First-principles data

Q: What does r²SCAN give for Cs5 F36 Ta5 Tl1 V1 (space group P-1)?
A: The magnetization M is 0.00 Bohr magnetons per atom.

Q: What does r²SCAN give for W3Mo3Ge2Si10 (space group P4mm)?
A: The magnetization M is 0.00 Bohr magnetons per atom.

Task: estimate the r²SCAN result for Au2 Ti1 (space group I4/mmm).
Answer: magnetization M 0.00 Bohr magnetons per atom

Q: What does r²SCAN give for Al2 Co3 Ti1 (space group P-3m1)?
A: The magnetization M is 0.17 Bohr magnetons per atom.

Task: estimate the r²SCAN result for Ag2 Se1 (space group Cmcm).
Answer: magnetization M 0.00 Bohr magnetons per atom

Task: estimate the r²SCAN result for Ge4 O17 Rb8 Zn4 (space group P2₁).
Answer: magnetization M 0.00 Bohr magnetons per atom

Task: estimate the r2SCAN+rVV10 result for Li2 Mg1 Se4 Sn1 (space group I-42m).
Answer: magnetization M 0.00 Bohr magnetons per atom

Q: What does r²SCAN give for LiHfRh4Ga2 (space group P4/mmm)?
A: The magnetization M is 0.00 Bohr magnetons per atom.

Q: What does r²SCAN give for H2 Na1 P3 (space group Cc)?
A: The magnetization M is 0.00 Bohr magnetons per atom.

Task: estimate the HSE result for P2 S9 Si6 (space group P-43m).
Answer: magnetization M 0.00 Bohr magnetons per atom

Q: What does r2SCAN+rVV10 give for Li2 O6 Pb1 Te1 (space group R3)?
A: The magnetization M is 0.00 Bohr magnetons per atom.

Task: estimate the r²SCAN result for Zr4Ni2O (space group Fd-3m) (remark: the magnetic order is undecided).
Answer: magnetization M 0.10 Bohr magnetons per atom

Q: What does r2SCAN+rVV10 give for Cs4BiSbO5 (space group P-1)?
A: The magnetization M is 0.00 Bohr magnetons per atom.

Task: estimate the r2SCAN+rVV10 result for Al1 In1 Te2 (space group C2/c).
Answer: magnetization M 0.00 Bohr magnetons per atom

Task: estimate the r2SCAN+rVV10 result for Ga7 Se10 (space group I-4).
Answer: magnetization M 0.00 Bohr magnetons per atom

Q: What does HSE give for C51 S1 (space group R3)?
A: The magnetization M is 0.00 Bohr magnetons per atom.

Q: What does r²SCAN give for Ag1 Au1 Pt4 (space group C2/m) (remark: the magnetic order is undecided)?
A: The magnetization M is 0.14 Bohr magnetons per atom.

Q: What does r²SCAN give for As2 Ba1 K2 Li2 Ni1 S2 (space group Pmma)?
A: The magnetization M is 0.00 Bohr magnetons per atom.

Q: What does r²SCAN give for Ge3 Ir5 (space group I4/mcm)?
A: The magnetization M is 0.00 Bohr magnetons per atom.

Task: estimate the r²SCAN result for Cu6Au3Be2Zn4 (space group Immm).
Answer: magnetization M 0.00 Bohr magnetons per atom

Task: estimate the HSE result for Au3 O19 Ta7 (space group P6₃/m).
Answer: magnetization M 0.00 Bohr magnetons per atom

Task: estimate the r²SCAN result for Ge2 Li2 Pr1 (space group I4/mmm) (remark: 4f moments left out).
Answer: magnetization M 0.00 Bohr magnetons per atom

Task: estimate the r²SCAN result for Cs1 Ga1 Se2 (space group I-4m2).
Answer: magnetization M 0.00 Bohr magnetons per atom

Task: estimate the r²SCAN result for C7 Nb2 Ti6 (space group P4₃32).
Answer: magnetization M 0.00 Bohr magnetons per atom

Task: estimate the r2SCAN+rVV10 result for VO2(OH)·H2O (space group Pc).
Answer: magnetization M 0.00 Bohr magnetons per atom

Q: What does r²SCAN give for α-MgSO₄?
A: The magnetization M is 0.00 Bohr magnetons per atom.

Task: estimate the r²SCAN result for ThCr2Si2-type ScCo₂Si₂.
Answer: magnetization M 0.00 Bohr magnetons per atom

Task: estimate the r²SCAN result for B1 Ba8 Pd15 (space group R3m).
Answer: magnetization M 0.00 Bohr magnetons per atom

Task: estimate the r²SCAN result for Ba5 In8 Na2 Se5 (space group I4/mmm).
Answer: magnetization M 0.00 Bohr magnetons per atom

Q: What does r2SCAN+rVV10 give for Ba2 Ga1 P1 Pd1 Si1 (space group Pmm2)?
A: The magnetization M is 0.00 Bohr magnetons per atom.

Q: What does r²SCAN give for Cu4Si5O12 (space group I-4)?
A: The magnetization M is 0.00 Bohr magnetons per atom.

Task: estimate the r2SCAN+rVV10 result for Cl3 Pb1 Tl1 (space group Pnma).
Answer: magnetization M 0.00 Bohr magnetons per atom